Computed values

We ran r2SCAN on Sr2La2Sb3 [Fdd2] and found that its ρ_calc is 5.66 g/cm3, its energy relative to competing phases is 27 meV per atom, its cohesive energy is 4.06 eV atom⁻¹ and its DOS(EF) is 0.68 per eV per atom.
We ran r2SCAN on Li3Pd4Pb [Cmmm, orthorhombic] and found that its ρ_calc is 9.09 g/cm3, its energy relative to competing phases is -8 meV per atom, its cohesive energy is 3.43 eV atom⁻¹ and its DOS(EF) is 0.22 per eV per atom.
When Rb3TaO4 [Pnma, orthorhombic] is calculated with r2SCAN, the ρ_calc is 4.68 g/cm3, the energy relative to competing phases is -95 meV per atom and the cohesive energy is 5.11 eV atom⁻¹.
When AgSrN [P42/mmc, tetragonal] is calculated with PBE, the ρ_calc is 5.75 g/cm3, the energy relative to competing phases is 178 meV per atom, the cohesive energy is 3.36 eV atom⁻¹ and the DOS(EF) is 0.02 per eV per atom.
We ran r2SCAN+rVV10 on La6Ge2I5Br2 [C2/m, monoclinic] and found that its ρ_calc is 5.37 g/cm3, its energy relative to competing phases is 40 meV per atom, its cohesive energy is 4.51 eV atom⁻¹ and its DOS(EF) is 0.31 per eV per atom.
When bismuth titanate (Bi4Ti3O12) [R3, rhombohedral] is calculated with r2SCAN, the ρ_calc is 7.93 g/cm3, the energy relative to competing phases is 53 meV per atom and the cohesive energy is 5.25 eV atom⁻¹. When Bi4Ti3O12 (phase not stated) is measured, the density is 7.85 g/cm³ (298 K, orthorhombic crystals).
When Li2MgNi3N3 [P-62m] is calculated with r2SCAN, the ρ_calc is 3.63 g/cm3, the energy relative to competing phases is 163 meV per atom, the cohesive energy is 3.90 eV atom⁻¹ and the DOS(EF) is 0.28 per eV per atom.
When ZrCoBi [F-43m, cubic] is calculated with r2SCAN+rVV10, the ρ_calc is 10.20 g/cm3, the energy relative to competing phases is -93 meV per atom and the cohesive energy is 4.94 eV atom⁻¹.